| Formula | Case | Theory | Remark | Result |
|---|---|---|---|---|
| Cl as an interstitial at the interface of Ge on Si(001) | 1.69×10¹⁴ per cm² | DFT-HSE06 | another sort of site lies lower | dopant segregation energy (interface minus Si bulk) -0.03 eV |
| Sn in place of Ga at the interface of Au(001) on β-Ga2O3(100) | 2.83×10¹⁴ per cm² | DFT-HSE06 | a lone dopant may differ; an idealized interface; the same calculation in r2SCAN failed its lab check on Si and Ge | interface segregation energy, referenced to the dopant in bulk β-Ga2O3 -1.64 eV; ΔΦBn (doped − undoped) 0.48 eV |
| S impurity on a mixed (Ge,Si) site at the interface between CoSi2(001) and Si0.5Ge0.5(001) | 2D concentration of 1.62×10¹⁴ atoms per cm² | DFT-r2SCAN | another sort of site lies lower; a nearly equal site gives another shift; the contact is strongly strained; a lone dopant may differ; an idealized interface; this method failed its lab check | interface segregation energy with respect to a bulk-like site in Si0.5Ge0.5 -1.56 eV; interface segregation energy with respect to a bulk-like site in CoSi2 -1.03 eV; energy change on moving the impurity from the interior of Si0.5Ge0.5 to the interior of CoSi2 -0.53 eV |
| B in place of Si at the interface of Mo(110) on 4H-SiC(0001) | 0.61×10¹⁴ per cm² | DFT-r2SCAN | the reference site may not be converged; an idealized interface; this method failed its lab check on Si and Ge | dopant energy at the interface minus that in bulk 4H-SiC -0.97 eV |
| substitutional Pt on the Co site at the CoSi2(111)/Si(111) interface, type B orientation | 2D concentration of 0.65×10¹⁴ atoms per cm² | DFT-r2SCAN | the contact is strongly strained; an idealized interface; this method failed its lab check | interface segregation energy with respect to a bulk-like site in CoSi2 0.42 eV |
| interstitial H at the SiO2/Si(110) interface, graded model | 2D concentration of 1.59×10¹⁴ atoms per cm² | DFT-HSE06 | another sort of site lies lower; an idealized interface; this method failed its lab check | dopant segregation energy (interface minus Si bulk) -0.81 eV; ΔV_dopant (electron energy, SiO2 − Si) -0.13 eV |
| Al(001) contact on As-terminated GaAs(001) with As replaced by Se at the interface | 2D concentration of 1.56×10¹⁴ atoms per cm² | DFT-HSE06 | the reference site may not be converged; an idealized interface; the same calculation in r2SCAN failed its lab check on Si and Ge | interface segregation energy with respect to a bulk-like site in GaAs -1.01 eV |
| C in place of Si at the interface of SiO2 on Si(110), abrupt model | 1.59×10¹⁴ per cm² | DFT-HSE06 | an idealized interface; this method failed its lab check | dopant segregation energy (interface minus Si bulk) -0.31 eV; ΔV_dopant (electron energy, SiO2 − Si) 0.04 eV |
| Te substituting for As at the Au(001)/GaAs(001) interface | 2D concentration of 1.56×10¹⁴ atoms per cm² | DFT-HSE06 | the reference site may not be converged; a lone dopant may differ; an idealized interface; the same calculation in r2SCAN failed its lab check on Si and Ge | interface segregation energy with respect to a bulk-like site in GaAs -1.11 eV |
| F interstitial at the NiGe/Ge interface with NiGe(010) ∥ Ge(001) | 2D concentration of 1.55×10¹⁴ atoms per cm² | DFT-r2SCAN | another sort of site lies lower; a lone dopant may differ; an idealized interface; this method failed its lab check | dopant segregation energy (interface minus Ge bulk) -0.83 eV; interface segregation energy with respect to a bulk-like site in NiGe -2.07 eV; relative solute energy in bulk NiGe (solute in bulk Ge taken as zero) 1.23 eV |
| interfacial tin impurity on germanium lattice sites, NiGe(001) on Ge(001) | 2D concentration of 1.03×10¹⁴ atoms per cm² | DFT-HSE06 | the contact is strongly strained; an idealized interface; the same calculation in r2SCAN failed its lab check | dopant segregation energy (interface minus Ge bulk) -0.56 eV; interface segregation energy with respect to a bulk-like site in NiGe -0.53 eV; relative solute energy in bulk NiGe (solute in bulk Ge taken as zero) -0.04 eV |
| interstitial chlorine at the interface of GaAs grown on (001)-oriented germanium | 2D concentration of 1.55×10¹⁴ atoms per cm² | DFT-HSE06 | another sort of site lies lower | dopant segregation energy (interface minus Ge bulk) -0.18 eV |
| interfacial tellurium impurity on silicon lattice sites, PtSi(110) on Si(111) | 2D concentration of 0.65×10¹⁴ atoms per cm² | DFT-r2SCAN | an idealized interface; this method failed its lab check | dopant segregation energy (interface minus Si bulk) -2.01 eV; interface segregation energy with respect to a bulk-like site in PtSi -2.46 eV; ΔΦBn (doped − undoped) -0.08 eV |
| Co substituting for Ti at the C49-TiSi2(131)/Si(111) interface | 2D concentration of 1.3×10¹⁴ atoms per cm² | DFT-r2SCAN | another sort of site lies lower; a nearly equal site gives another shift; an idealized interface; this method failed its lab check | E_seg (bulk C49-TiSi2 → interface) -1.47 eV; ΔΦBn (doped − undoped) -0.11 eV |
| Al- or Ga-site Be at the AlN-on-GaN(0001) interface | 2D concentration of 2.85×10¹⁴ atoms per cm² | DFT-r2SCAN | - | interface segregation energy with respect to a bulk-like site in GaN -0.04 eV; interface segregation energy with respect to a bulk-like site in AlN -0.43 eV; energy change on moving the impurity from the interior of GaN to the interior of AlN 0.39 eV |
| Si substituting for Ga at the Pd(001)/GaN(0001) interface | 2D concentration of 1.42×10¹⁴ atoms per cm² | DFT-HSE06 | the reference site may not be converged; a lone dopant may differ; an idealized interface; the same calculation in r2SCAN failed its lab check on Si and Ge | interface segregation energy with respect to a bulk-like site in GaN -1.47 eV |